First-principles data

crystal	space group	method	result
Hf7TiO16	P1	r2SCAN meta-GGA	closest Ti–O contact distance 1.84 Å; closest Hf–O contact distance 2.01 Å
NaAuBr4	P21/c	r²SCAN+rVV10	closest Au–Br contact distance 2.45 Å; closest Na–Br contact distance 2.93 Å
CdHgAsBr	Pmma, No. 51	r²SCAN+rVV10	closest Hg–As contact distance 2.50 Å; closest Cd–As contact distance 2.59 Å; closest Cd–Br contact distance 2.71 Å
calcium beryllium arsenide CaBe₂As₂	P3̄m1, No. 164	r2SCAN meta-GGA	closest Be–As contact distance 2.33 Å; closest Ca–As contact distance 2.94 Å
SnGe₂I₆	C2/m, No. 12	r²SCAN+rVV10	closest Ge–I contact distance 2.97 Å; closest Sn–I contact distance 3.15 Å
titanium triselenide	P2₁/m, No. 11	r²SCAN+rVV10	Se–Se nearest-neighbor distance 2.32 Å; closest Ti–Se contact distance 2.59 Å
palladium telluride Pd₃Te₂	R32, No. 155	r2SCAN meta-GGA	closest Pd–Te contact distance 2.68 Å
Sc2(SeO3)2(SeO4)	P21/c	r2SCAN meta-GGA	closest Se–O contact distance 1.63 Å; closest Sc–O contact distance 2.04 Å
Cr2ZrTaO8	Cmmm	r2SCAN meta-GGA	closest Cr–O contact distance 1.95 Å; closest Ta–O contact distance 1.97 Å; closest Zr–O contact distance 2.07 Å
zirconium nitride Zr₈N₇	C2/m, No. 12	r2SCAN meta-GGA	closest Zr–N contact distance 2.23 Å
iridium vanadium oxide IrVO₅	C2/c, No. 15	r2SCAN meta-GGA	closest V–O contact distance 1.70 Å; closest Ir–O contact distance 1.84 Å
bismuth telluride Bi₈Te₉	R3̄m, No. 166	r²SCAN+rVV10	Bi–Bi nearest-neighbor distance 3.04 Å; closest Bi–Te contact distance 3.06 Å